Within GGA-PBE, a (010)-oriented surface of CaMgC4 [No. 8] (3.7 Å thick) is found to have an ionization energy of 6.71 eV.

Within PBE+D3(BJ), a nanosheet of Sb2STe2 [No. 160] (2L) (remark: doubtful) is found to have an ionization energy of 5.67 eV.

Within LDA, a nanosheet of β-indium(II) selenide (1-layer) is found to have an ionization energy of 6.11 eV.

Within HSE06@PBE, a (001)-oriented surface of BaSiN2 [No. 64] (7.7 Å thick) is found to have an ionization energy of 3.80 eV.

Within GGA-PBE, a (010)-oriented surface of Pb5S4Se [No. 12] (4.3 Å thick) is found to have an ionization energy of 4.83 eV.

A (110)-oriented surface of NaLaS2 (sodium lanthanum disulfide) [No. 141] (8.1 Å thick) was studied in GGA-PBE, where its ionization energy equals 4.48 eV.

Within PBE+D3(BJ), a (001)-oriented surface of K3Cl2Br [No. 71] (6.9 Å thick) is found to have an ionization energy of 4.99 eV.

Within GGA-PBEsol, a nanosheet of Mg2Zn2Br7Cl is found to have an ionization energy of 7.17 eV.

A sheet of CdCl2-type NiCl2 [R-3m] (4 layers) was studied in rev-vdW-DF2, where its ionization energy equals 6.64 eV.

Within HSE06@PBE, a (010)-oriented surface of CdHg2Zn3Se6 [No. 8] (6.3 Å thick) is found to have an ionization energy of 6.25 eV.

Within r²SCAN, the (10-10) surface of Cd3Se2Te [P63mc] (7.6 Å film) is found to have an ionization energy of 5.58 eV.

A (110)-oriented surface of zinc-blende boron monophosphide (6.4 Å thick) was studied in HSE, where its ionization energy equals 6.26 eV.

Within GGA-PBEsol, the (001) surface of MgO [Fm-3m] (10.5 Å film) is found to have an ionization energy of 5.27 eV. Measurements on MgO (Fm-3m) find an ionisation energy of 6.7 eV (MIES).

Within GGA-PBEsol, a (11-20)-oriented surface of CdPbSSe [No. 160] (8.1 Å thick) is found to have an ionization energy of 4.90 eV.

A (11-20)-oriented surface of HfSiC2 [No. 160] (8.2 Å thick) was studied in HSE06@PBE, where its ionization energy equals 4.18 eV.

A sheet of HfS3 [P21/m] (2 layers) was studied in PBE+D3(BJ), where its ionization energy equals 5.89 eV.